DFT results

Compound, Symmetry, Case, Functional, Remark, Electron effective mass [m_e]
PbBeSTe, I-4m2, -, GGA-PBEsol, -, 0.40
rhombohedral magnesium nitride chloride, R-3m, -, GGA-PBEsol, -, 0.24
triclinic C22H10Cl4N2, P-1, at 3 GPa, BEEF-vdW, -, 1.75
monoclinic GaAlN2, C2/m, -, LDA, -, 0.32
orthorhombic PbZn2STe2, Imm2, -, r²SCAN, doubtful, 0.75
monoclinic Mg2Cd3ZnO6, P2/m, -, vdW-DF-cx, doubtful: the gap is so narrow that the bands may be inverted, 0.18
orthorhombic carbon dioxide, Pbcn, at 4 GPa, r²SCAN+D4, -, 0.75
RbMg4Bi3, P4/mmm, -, LDA, -, 0.35